DFT results

compound, space group, case, functional, remark, result
CoIr₃, "I4/mmm, tetragonal", -, PBEsol, -, shear modulus 208 GPa; Young's modulus 516.8 GPa
Pr₂Mn₃CoGe₄, "P4̄m2, tetragonal", -, PBEsol, 4f moments left out, net magnetic moment 0.17 μB/atom
Fe₄Ir, "I4/m, tetragonal", -, r2SCAN, -, density 11.09 g/cm³; energy above competing phases 5 meV/atom; cohesive energy 5.29 eV/atom; states at Fermi level 0.43 per eV per atom
CaSnSe2, R-3m, (0001) surface, r2SCAN+rVV10, -, ionization energy 4.48 eV